Simulation summary

Within PBEsol, polar o-ZrO₂ with 3.12% of the cations replaced by Be and 1.56% of the O sites left vacant as compensation (ε = +2% (biaxial), (001) film, Zr₃₁BeO₆₃ SQS supercell, uniform P reversal, spacer and polar layers trading places) (remark: the same calculation in r2SCAN+rVV10 missed its lab check; real films switch at far lower fields) is found to have an Ec,int from the path's maximum slope, forward direction of 42.2 MV/cm and an intrinsic coercive field from the maximum slope of the switching path, backward of 23.2 MV/cm. gaseous SiF3Br (name: bromotrifluorosilane) was studied in binary-encounter-Bethe (BEB) theory on G0W0 levels//ωB97X-D3(BJ) (remark: not checked against measurements), where its total EI cross section (15 eV) equals 0.589 Å², its total EI cross section (20 eV) equals 2.11 Å², its total EI cross section (30 eV) equals 5.06 Å², its total EI cross section (50 eV) equals 7.89 Å², its total EI cross section (70 eV) equals 8.84 Å² and its total EI cross section (100 eV) equals 9.03 Å². An O atom (bonded to 1 Ga and 3 Zn; 3.23 Å from the defect) at interstitial H (charge +1; as a hydroxyl; nearest metals Zn at 2.2 Å, Zn at 2.6 Å, Ga at 2.7 Å, Ga at 2.8 Å and In at 2.9 Å) in a-In–Ga–Zn–O with cation ratio In:Ga:Zn = 1:2:1 was studied in r2SCAN (remark: such values missed their lab check; a learned potential made the glass; the sign means little, as η is near 1), where its nuclear quadrupole coupling constant C_Q of ¹⁷O equals 1.76 MHz and its quadrupolar asymmetry parameter ηQ equals 0.96. Within harmonic transition-state theory on optB88-vdW//rev-vdW-DF2, the reaction SiBr3Cl* → SiBr2Cl* + Br* on Si-terminated HfSi(210) (axes b < c < a) (remark: the same calculation in rev-vdW-DF2 missed its lab check on barriers) is found to have a log10 kf(200 °C) in s⁻¹ of 11.6, a log10 kf(300 °C) in s⁻¹ of 11.8, a log10 kf(400 °C) in s⁻¹ of 12.0, a log10 of the reverse rate coefficient in s⁻¹ per surface site at 300 °C, for unit coverages of the reacting species of -10.1 and a log10 of the reaction probability per gas-surface collision at 300 °C of 0.0. A Zr_{Hf}-V_{O} pair in monoclinic HfO₂ (charge -1, spin 1/2, on the O site with 4 Hf at a mean 2.20 Å, about C1 symmetry, nucleus: Hf with 6 O at 2.08 to 2.21 Å, 3.27 Å from the atom with the most spin) was studied in DD-PBE0 on HSE06 geometries (remark: hardly checked against measurements for such a metal; the orbital term is left out, and may be large; the isotropic part lacks core polarization), where its ¹⁷⁷Hf isotropic hyperfine parameter a_iso equals -18.1 MHz and its dipolar ¹⁷⁷Hf hyperfine coupling constant T (A∥ = a_iso + 2T) equals 5.56 MHz. C diffusion along the coincidence interface of Cu(111) with β-Si₃N₄(0001) (9:1 lattice match, 0° rotation, strains of -0.3% and -0.3% in Si₃N₄) was studied in RPBE (remark: the same calculation in r2SCAN missed its lab check; an idealized interface), where its relative stability of substitutional C (energy above the lowest-energy C state there) equals 0.50 eV and its energy of interstitial C above the most favourable C configuration there equals 0.00 eV. Within DD-PBE0 on HSE06 geometries, Y_{Ge} in rutile GeO₂ (space group P4₂/mnm) (charge +1, spin 1, about C2v symmetry, nucleus: Ge with 6 O at 1.79 to 1.94 Å, 1.94 Å from the atom with the most spin, mean of 2 alike) is found to have a ⁷³Ge quadrupolar coupling constant of 29.8 MHz and a local spin population from Voronoi analysis of -0.009 electrons. N on O's site next to a vacancy of Ga in β-Ga2O3 (space group C2/m) (on the Ga site with 4 O neighbours at a mean 1.84 Å and the O site with 3 Ga neighbours at a mean 1.87 Å, net spin 1 μB at charge -1 and 0 μB at charge -2, in a metastable form at charge -2) was studied in r2SCAN (remark: one charge is never the lowest (negative U); a lower electronic state was found; such barriers missed their lab check, and real ones can be far lower), where its height of the crossing point above the initial-state minimum in the configuration coordinate diagram, electron capture at q = -1 equals 0.40 eV and its Marcus activation energy for electron capture by the defect in charge state -1 equals 0.34 eV.